| formula | space group | case | theory | remark | result |
|---|---|---|---|---|---|
| BiSbTe3 | P2/m | Ag on Bi's site, an ordered alloy, with the pure elements as reservoirs | r2SCAN+rVV10 with HSE06 band edges | an unsure finite-size correction; not checked against measurements | formation energy with Fermi level in mid gap 0.56 eV; most stable charge with Fermi level in mid gap -2 e |
| luzonite Ga$_{3}$AlAs$_{4}$ | P-43m, #215 | substitutional Sc impurity at the Ga site, atomically ordered alloy, each species in equilibrium with its pure elemental phase | r2SCAN with HSE06 band edges | not checked against measurements | formation energy with Fermi level in mid gap -0.71 eV; most stable charge with Fermi level in mid gap 0.00 e |
| Mg3CdTe4 | P-43m | Rh on Mg's site, an ordered alloy, with the pure elements as reservoirs | r2SCAN+rVV10 with HSE06 band edges | not checked against measurements | formation energy with Fermi level in mid gap 3.28 eV; most stable charge with Fermi level in mid gap 0.00 e |
| hexagonal La$_{2}$O$_{3}$ | P-3m1, #164 | substitutional Mg impurity at the La site, each chemical potential set to the energy per atom of the pure element | rev-vdW-DF2 with HSE06 band edges | not checked against measurements | formation energy with Fermi level in mid gap 3.07 eV; most stable charge with Fermi level in mid gap -1 e |
| B-Nb2O5 | C2/c | interstitial K, with the pure elements as reservoirs | HSE06 | a lower state may be missing; not checked against measurements | formation energy with Fermi level in mid gap -0.19 eV; most stable charge with Fermi level in mid gap 1 e; formation energy with Fermi level at valence band top (charge +1) -2.23 eV |
| HfZrO$_{4}$ | P-1, #2 | interstitial Au, atomically ordered alloy, each species in equilibrium with its pure elemental phase | rev-vdW-DF2 with HSE06 band edges | a lower state may be missing; not checked against measurements | formation energy with Fermi level in mid gap 5.25 eV; most stable charge with Fermi level in mid gap 1 e |
| MgZnSe2 | P-4m2 | Cl on Se's site, an ordered alloy, with the pure elements as reservoirs | r2SCAN+rVV10 with HSE06 band edges | not checked against measurements | formation energy with Fermi level in mid gap -0.59 eV; most stable charge with Fermi level in mid gap 1 e |
| rhombohedral BaTiO$_{3}$ | - | interstitial P, each chemical potential set to the energy per atom of the pure element | HSE06 | a lower state may be missing; not checked against measurements | formation energy with Fermi level in mid gap 0.99 eV; most stable charge with Fermi level in mid gap 3 e; formation energy with Fermi level at valence band top (charge +3) -5.25 eV; formation energy with Fermi level at valence band top (charge +2) -1.65 eV; formation energy with Fermi level at valence band top (charge -1) 9.58 eV |
| wurtzite CdSe | P63mc | Pb on Cd's site, with the pure elements as reservoirs | r2SCAN+rVV10 with HSE06 band edges | not checked against measurements | formation energy with Fermi level in mid gap 0.99 eV; most stable charge with Fermi level in mid gap 0.00 e |
| beta-MoSi$_{2}$ | - | interstitial Au, each chemical potential set to the energy per atom of the pure element | HSE06 | an unsure finite-size correction; a lower state may be missing; not checked against measurements | formation energy with Fermi level in mid gap 6.62 eV; most stable charge with Fermi level in mid gap 1 e; formation energy with Fermi level at valence band top (charge +1) 6.35 eV; formation energy with Fermi level at valence band top (charge -1) 7.17 eV |
| In3AlAs4 | P-43m | Bi on In's site, an ordered alloy, with the pure elements as reservoirs | HSE06 | not checked against measurements | formation energy with Fermi level in mid gap 1.75 eV; most stable charge with Fermi level in mid gap 1 e; formation energy with Fermi level at valence band top (charge +2) 0.94 eV; formation energy with Fermi level at valence band top (charge +1) 1.24 eV; formation energy with Fermi level at valence band top (charge 0) 1.96 eV |
| InAl$_{3}$P$_{4}$ | P-43m, #215 | substitutional Ta impurity at the Al site, atomically ordered alloy, each species in equilibrium with its pure elemental phase | HSE06 | a hybrid suits this metal reservoir poorly; not checked against measurements | formation energy with Fermi level in mid gap 2.35 eV; most stable charge with Fermi level in mid gap 1 e; formation energy with Fermi level at valence band top (charge +2) 0.57 eV; formation energy with Fermi level at valence band top (charge +1) 1.15 eV; formation energy with Fermi level at valence band top (charge 0) 2.48 eV |
| InAlP$_{2}$ | P-4m2, #115 | substitutional Bi impurity at the P site, each chemical potential set to the energy per atom of the pure element | rev-vdW-DF2 with HSE06 band edges | not checked against measurements | formation energy with Fermi level in mid gap 1.74 eV; most stable charge with Fermi level in mid gap 0.00 e |
| Ga3AlP4 | P-43m | Zr on Ga's site, an ordered alloy, with the pure elements as reservoirs | rev-vdW-DF2 with HSE06 band edges | not checked against measurements | formation energy with Fermi level in mid gap 0.79 eV; most stable charge with Fermi level in mid gap 1 e |
| rhombohedral YOF | R-3m, #166 | substitutional Pd impurity at the Y site, each chemical potential set to the energy per atom of the pure element | HSE06 | a hybrid suits this metal reservoir poorly; not checked against measurements | formation energy with Fermi level in mid gap 9.13 eV; most stable charge with Fermi level in mid gap -1 e; formation energy with Fermi level at valence band top (charge +1) 9.53 eV; formation energy with Fermi level at valence band top (charge 0) 10.88 eV; formation energy with Fermi level at valence band top (charge -1) 12.45 eV; formation energy with Fermi level at valence band top (charge -2) 16.50 eV |
| Al$_{4}$Sb$_{3}$As | P-43m, #215 | interstitial Pt, atomically ordered alloy, each species in equilibrium with its pure elemental phase | HSE06 | a lower state may be missing; a hybrid suits this metal reservoir poorly; not checked against measurements | formation energy with Fermi level in mid gap 0.39 eV; most stable charge with Fermi level in mid gap 0.00 e; formation energy with Fermi level at valence band top (charge +1) 0.30 eV; formation energy with Fermi level at valence band top (charge 0) 0.39 eV |
| Al$_{7}$BN$_{8}$ | Cm, #8 | substitutional Ir impurity at the Al site, at the 4b lattice site of an ordered alloy, with 4 nitrogen neighbours averaging 1.90 Å from the site, atoms exchanged with the pure elemental phases | rev-vdW-DF2 with HSE06 band edges | not checked against measurements | formation energy with Fermi level in mid gap 6.96 eV; most stable charge with Fermi level in mid gap 0.00 e |
| rock-salt PbSe | Fm-3m | Er on Pb's site, with the pure elements as reservoirs | rev-vdW-DF2 with HSE06 band edges | the guest's 4f shell is frozen; not checked against measurements | formation energy with Fermi level in mid gap -3.24 eV; most stable charge with Fermi level in mid gap 1 e |
| Al$_{2}$SbAs | P-4m2, #115 | interstitial N, atomically ordered alloy, each species in equilibrium with its pure elemental phase | HSE06 | a lower state may be missing; not checked against measurements | formation energy with Fermi level in mid gap 1.40 eV; most stable charge with Fermi level in mid gap 0.00 e; formation energy with Fermi level at valence band top (charge +1) 1.05 eV; formation energy with Fermi level at valence band top (charge 0) 1.40 eV; formation energy with Fermi level at valence band top (charge -2) 3.35 eV; formation energy with Fermi level at valence band top (charge -3) 4.33 eV |
| InAl3As4 | P-43m | interstitial Ru, an ordered alloy, with the pure elements as reservoirs | r2SCAN with HSE06 band edges | a lower state may be missing; not checked against measurements | formation energy with Fermi level in mid gap 2.43 eV; most stable charge with Fermi level in mid gap 0.00 e |
| rhombohedral Bi$_{2}$Se$_{3}$ | - | substitutional Ta impurity at the Bi site, each chemical potential set to the energy per atom of the pure element | r2SCAN+rVV10 with HSE06 band edges | not checked against measurements | formation energy with Fermi level in mid gap -1.00 eV; most stable charge with Fermi level in mid gap 2 e |
| α-MoO$_{3}$ | Pnma, #62 | interstitial Cu, each chemical potential set to the energy per atom of the pure element | HSE06 | a lower state may be missing; not checked against measurements | formation energy with Fermi level in mid gap -0.68 eV; most stable charge with Fermi level in mid gap 2 e; formation energy with Fermi level at valence band top (charge +3) -4.42 eV; formation energy with Fermi level at valence band top (charge +2) -4.20 eV; formation energy with Fermi level at valence band top (charge +1) -1.92 eV; formation energy with Fermi level at valence band top (charge 0) 1.28 eV |
| zinc-blende ZnS | F-43m, #216 | interstitial Ar, each chemical potential set to the energy per atom of the pure element | HSE06 | a lower state may be missing; not checked against measurements | formation energy with Fermi level in mid gap 5.06 eV; most stable charge with Fermi level in mid gap 0.00 e; formation energy with Fermi level at valence band top (charge +2) 2.76 eV; formation energy with Fermi level at valence band top (charge 0) 5.06 eV |
| inverse spinel Zn$_{2}$SnO$_{4}$ | P4$_{1}$22, #91 | interstitial Si, each chemical potential set to the energy per atom of the pure element | r2SCAN with HSE06 band edges | a lower state may be missing; the guest may have taken a host atom's site; an unsure finite-size correction; not checked against measurements | formation energy with Fermi level in mid gap -3.76 eV; most stable charge with Fermi level in mid gap 4 e |
| Zn$_{4}$SeS$_{3}$ | P-43m, #215 | substitutional Ca impurity at the Zn site, atomically ordered alloy, each species in equilibrium with its pure elemental phase | r2SCAN with HSE06 band edges | not checked against measurements | formation energy with Fermi level in mid gap -1.62 eV; most stable charge with Fermi level in mid gap 0.00 e |
| Pb$_{2}$ZrTiO$_{6}$ | R3m, #160 | substitutional Rh impurity at the Pb site, Wyckoff 3a site with 9 O neighbours, mean distance 2.77 Å, under the most favourable growth conditions, Δμ_Rh = 0 eV and Δμ_Pb = -0.93 eV relative to the elemental phases | r2SCAN with HSE06 band edges | not checked against measurements | formation energy with Fermi level in mid gap 1.59 eV |
| hafnon (HfSiO$_{4}$) | - | interstitial Ni, dopant-favourable growth limit, μ_Ni − μ_Ni(elemental) = 0 eV | r2SCAN with HSE06 band edges | a lower state may be missing; not checked against measurements | formation energy with Fermi level in mid gap 3.53 eV |
| MgZn$_{3}$Se$_{4}$ | P-43m, #215 | interstitial Ru, atomically ordered alloy, each species in equilibrium with its pure elemental phase | r2SCAN with HSE06 band edges | a lower state may be missing; not checked against measurements | formation energy with Fermi level in mid gap 3.22 eV; most stable charge with Fermi level in mid gap 1 e |
| wurtzite BeO | P6$_{3}$mc, #186 | interstitial Ar, each chemical potential set to the energy per atom of the pure element | HSE06 | a lower state may be missing; not checked against measurements | formation energy with Fermi level in mid gap 12.72 eV; most stable charge with Fermi level in mid gap 0.00 e; formation energy with Fermi level at valence band top (charge 0) 12.72 eV; formation energy with Fermi level at valence band top (charge -2) 28.50 eV; formation energy with Fermi level at valence band top (charge -4) 46.80 eV |
| CdI2-type HfS$_{2}$ | - | interstitial Ti, each chemical potential set to the energy per atom of the pure element | r2SCAN+rVV10 with HSE06 band edges | a lower state may be missing; not checked against measurements | formation energy with Fermi level in mid gap -2.42 eV; most stable charge with Fermi level in mid gap 2 e |
| GaAlSb$_{2}$ | P-4m2, #115 | substitutional Gd impurity at the Al site, atomically ordered alloy, each species in equilibrium with its pure elemental phase | rev-vdW-DF2 with HSE06 band edges | the guest's 4f shell is frozen; not checked against measurements | formation energy with Fermi level in mid gap 0.16 eV; most stable charge with Fermi level in mid gap 0.00 e |
| GaAl$_{7}$N$_{8}$ | Cm, #8 | substitutional Ca impurity at the Al site, chemically ordered alloy, 2a site, 4 N neighbors, mean bond length 1.90 Å, elemental reservoirs | rev-vdW-DF2 with HSE06 band edges | not converged with the cell's size; not checked against measurements | formation energy with Fermi level in mid gap 2.98 eV; most stable charge with Fermi level in mid gap -1 e |